DFT results

r2SCAN meta-GGA gives a neutral Al antisite on the Pt site (4-fold site) in tetragonal Ca2Pt3CuAl4 (space group No. 115) (supercell size: 30 atoms) a DOS within ~0.4 eV of EF of 0.446 states/eV per atom.
vdW-DF-cx gives a neutral K self-interstitial in K2PtCl6-type K2RuBr6 (supercell size: 36 atoms) a DOS within ~0.4 eV of EF of 0.477 states/eV per atom, a DOS spin polarization near EF of -67.90 %, a net spin magnetic moment per cell of 6.973 μ_B and a maximum atom-resolved spin moment of 1.312 μ_B.
DFT (PBEsol) gives W substituting for Ti in perovskite YTiO3 (space group Pnma) (1 in 8) (remark: doubtful: the moment doesn't fit the electron count, so bands are partly filled on this k-mesh) a DOS within ~0.4 eV of EF of 0.408 states/eV per atom, a DOS spin polarization near EF of 45.41 %, a net spin magnetic moment per cell of 4.352 μ_B and a maximum atom-resolved spin moment of 0.616 μ_B.
optB86b-vdW predicts that MnFeSi2 (space group Fm-3m) has a DOS within ~0.4 eV of EF of 0.744 states/eV per atom.